First-principles data

SevenNet-l3i5 (machine-learned potential) run on ordered In0.4Ga0.4Al0.2Sb (#44) finished: frequency of the lowest Γ-point optical mode (negative values denote imaginary frequencies) = 33.96 cm⁻¹